Calculated properties

[HSE06] rhombohedral perovskite lanthanum aluminate, arsenic interstitial (As_i) (remark: a lower state may be missing; r2SCAN misplaces the host's 4f levels; the host's gap may be too narrow; this method missed its lab check): (3+/+) CTL above the VBM = 2.48 eV, (3+/+) CTL below the CBM = 3.00 eV, (+/-) CTL above the VBM = 3.97 eV, (+/-) CTL below the CBM = 1.51 eV
[HISS + transition-state theory with r2SCAN prefactors] oxygen vacancy in amorphous In–Ga–Zn–O (In:Ga:Zn = 10:1:1), sample average (remark: a learned potential made the glass; not checked against measurements): log₁₀ D_q (cm² s⁻¹), q = +2, at 100 °C = -21.0, log₁₀ D_q (cm² s⁻¹), q = +2, at 200 °C = -17.0, log₁₀ D_q (cm² s⁻¹), q = +2, at 300 °C = -14.4, log₁₀ D_q (cm² s⁻¹), q = +2, at 400 °C = -12.5
[r2SCAN+rVV10] adsorbate-free rutile-type TiO2(110), ligand transfer O* + BBr3 → O-BBr2* + Br*, which hands Br to a top Ti atom (originally bonded to 5 O), 1.15 nm² surface cell (remark: sensitive to the slab's thickness): bromine-titanium distance in the transition-state geometry, for the bond that forms = 2.90 angstrom, boron-oxygen distance in the transition-state geometry, for the bond that forms = 2.30 angstrom, boron-bromine distance in the transition-state geometry, for the bond that breaks = 1.99 angstrom, lower bound on the imaginary frequency of the transition state = 173 cm⁻¹
[LAK on r2SCAN geometries] amorphous oxide of Ga and Zn in the atomic ratio 1:1, O atom (bonded to 1 Ga and 2 Zn; to 1 Ga and 3 Zn without the defect; 2.42 Å from the defect) at interstitial H (charge +1; as a hydroxyl; nearest metals Zn at 2.3 Å, Zn at 2.4 Å, Zn at 2.4 Å, Zn at 2.6 Å and Ga at 3.6 Å) (remark: such values missed their lab check; a learned potential made the glass; the sign means little, as η is near 1): ¹⁷O quadrupole coupling constant (C_Q) = -3.50 MHz
[rev-vdW-DF2//r2SCAN+rVV10] fluorinated α-Al2O3 (0001) surface with an F coverage of 15.3 nm⁻², reaction Al(NH2)2* + F* + NH3(g) → Al(NH2)3* + HF(g) at a top Al atom (originally bonded to 3 O and 3 F), 1.37 nm² surface cell (remark: not checked against measurements; a state may be metastable): reaction energy of the ligand's uptake = 0.97 eV
[r2SCAN] NbC in Fm-3m, Si on Nb's site (remark: not checked against measurements): Si impurity formation energy, referenced to bulk Si and bulk Nb = 3.59 eV
[binary-encounter-Bethe (BEB) theory on G0W0 levels//ωB97X-D3(BJ)] gaseous Ni(EtCp)H, name: (ethylcyclopentadienyl)hydridonickel (remark: not checked against measurements): total electron impact ionisation cross-section at 10 eV = 0.389 Å², total electron impact ionisation cross-section at 12 eV = 1.26 Å², total electron impact ionisation cross-section at 15 eV = 3.28 Å², total electron impact ionisation cross-section at 20 eV = 7.38 Å², total electron impact ionisation cross-section at 30 eV = 13.6 Å², total electron impact ionisation cross-section at 50 eV = 19.1 Å²
[r2SCAN on HSE06 geometries] 4H-silicon carbide in P63mc, No. 186, pair made of the fluorine interstitial and a substitutional titanium impurity at the silicon site (F_i–Ti_Si), 4H polytype, charge 0, spin 1/2, on the quasi-cubic site of Si, about Cs symmetry, nucleus: Ti with 1 F at 1.87 Å, 4 C at 1.99 to 2.20 Å and 3 Si at 2.53 to 2.58 Å, part of the defect and with the most spin (remark: transition-metal guests' couplings missed their lab check; this charge is never the stable one; the orbital term is left out, and may be large; in a test radical the isotropic part was over 25% off the all-electron value): ⁴⁷Ti anisotropic hyperfine coupling b (A∥ = a + 2b) = 9.29 MHz
[r2SCAN+rVV10//rev-vdW-DF2] Ni(acac)2 adsorbed on Al/Ni-terminated NiAl(110) precovered with 1.8 CH3CH(CH2)CH3 per nm², 1.64 nm² cell, acac: acetylacetonate (remark: the same calculation in rev-vdW-DF2 missed its lab check on clean surfaces): E_ads (negative if bound) = -2.44 eV, shift in adsorption energy vs. the clean surface (positive if weaker) = -0.09 eV
[r2SCAN] amorphous oxide of Ga and Zn in the atomic ratio 2:1, Ga atom (with a share of the trapped electrons; neighbours O at 1.88, 1.93 and 1.98 Å; H at 2.05 Å; nearest metal Ga at 2.42 Å; 1.47 Å from the defect) at an O vacancy holding one H (charge -1; as H on metal; the missing O was bonded to 3 Ga; nearest metals Ga at 1.5 Å, Ga at 1.7 Å, Ga at 2.1 Å, Zn at 3.6 Å and Ga at 3.6 Å) (remark: not checked against measurements; a learned potential made the glass; metals trap two of the electrons; without the cell's charged background, about 0.2 eV higher per unit of positive charge; with the core hole its sign may differ): Ga 1s BE shift (initial state only) vs. mean Ga BE of the defect-free film = 0.04 eV, initial-state Ga 1s core-level binding energy shift relative to the same atom in the defect-free structure = -0.40 eV
[r2SCAN] Hf at the Σ9 (221)[1-10] symmetric tilt grain boundary in bcc Mo, substituting for Mo 0.6 Å from the boundary plane, one solute atom per 0.89 nm² (remark: this method missed its lab check): solute segregation energy, referenced to a substitutional site in bulk Mo (negative values favour segregation) = -0.05 eV
[HSE06] bixbyite yttrium oxide, pair made of a substitutional zirconium impurity at the yttrium site and a substitutional silicon impurity at the yttrium site (ZrY–SiY), charge +1, spin 1/2, on the Y site with 6 O at a mean 2.28 Å and the Y site with 6 O at a mean 2.28 Å, about C1 symmetry, nucleus: Zr with 6 O at 2.05 to 2.76 Å, part of the defect and with the most spin (remark: hardly checked against measurements for such a metal; this charge is never the stable one; much of the isotropic part may be the PAW potential's error; the isotropic part is numerically unsure by about 3 MHz; the orbital term is left out, and may be large; the isotropic part lacks core polarization): smallest-magnitude principal value of the ⁹¹Zr hyperfine tensor = -117 MHz, zirconium-91 principal hyperfine coupling (intermediate in magnitude) = -128 MHz, zirconium-91 principal hyperfine coupling (largest in magnitude) = -161 MHz
[HSE06 ΔSCF on r2SCAN+rVV10 geometries] hydroxylated α-cristobalite SiO2(101) (single silanols, 4.9 OH/nm²), C atom (bonded to 3 H and C; one of 6 alike) of intact adsorbed Ga(iPr)3, 0.61 nm⁻² coverage (remark: its lab check passed, but had no case like this): C 1s core-level binding energy (CLBE, from the surface's pre-adsorption vacuum level, aligned to one measured peak) = 289.39 eV
[ωB97M-V//ωB97X-D3(BJ)] dissociative electron attachment to gas-phase SbH2(NiPr2) yielding SbH(NiPr2)⁻ + H (remark: not checked against measurements): thermodynamic energy threshold E_thr at 0 K = 1.46 eV
[RPBE//rev-vdW-DF2] the reaction Ti(N(CH3)2)3(Cp)* → Ti(cyclo[CCHCHCHCH])(N(CH3)2)3* + H* on Si/Ti-terminated C54-TiSi2(131) (axes a < b < c) (remark: the barrier may be too low, as DFT didn't follow the whole path): transition-state level on the energy profile, with the gas-phase reactant as zero = 0.48 eV
[HISS + transition-state theory with a kT/h prefactor] Si dangling bond back-bonded to one Ge, one O and one Si near the interface of HfO2/SiO2 on Si0.5Ge0.5(001) pseudomorphically strained to Si, 0.4 Å into the Si0.5Ge0.5 from interface 4, the lower (001) face of Si0.5Ge0.5 against SiO2, total charge 0, reaction: Si-H + H2O → Si-OH + H2 (remark: one path at one site in one model; the molecule starts bonded to another atom; not checked against measurements): log₁₀ of the forward reaction rate (s⁻¹) including zero-point energy at 125 °C = -18.0, log₁₀ of the forward reaction rate (s⁻¹) including zero-point energy at 400 °C = -5.1